Computed values

Q: What does r²SCAN+U+rVV10 give for TiCl₂F (space group No. 71)?
A: The shortest Ti–F bond length is 1.95 Å and the shortest Ti–Cl bond length is 2.44 Å.

Task: estimate the DFT (r2SCAN) result for triclinic La₂W₂O₉.
Answer: shortest W–O bond length 1.78 Å and shortest La–O bond length 2.46 Å

Task: estimate the r²SCAN+U+rVV10 result for Ag₃NiBr₈ (space group No. 12).
Answer: shortest Ni–Br bond length 2.53 Å and shortest Ag–Br bond length 2.58 Å

Task: estimate the r²SCAN+rVV10 result for PTO (space group No. 12).
Answer: shortest Ti–O bond length 1.83 Å and shortest Pb–O bond length 2.25 Å

Q: What does DFT (r2SCAN) give for KRh₂P₂ (space group No. 139)?
A: The shortest Rh–P bond length is 2.33 Å and the shortest K–P bond length is 3.42 Å.

Task: estimate the DFT (r2SCAN) result for EuRh2As2 (space group I4/mmm).
Answer: shortest Rh–As bond length 2.45 Å and shortest Eu–As bond length 3.24 Å

Task: estimate the r²SCAN+U result for Bi2Fe4O9 (space group Pbam).
Answer: shortest Fe–O bond length 1.82 Å and shortest Bi–O bond length 2.13 Å

Q: What does DFT (r2SCAN) give for orthorhombic perovskite copper(II) selenite?
A: The shortest Se–O bond length is 1.71 Å and the shortest Cu–O bond length is 1.91 Å.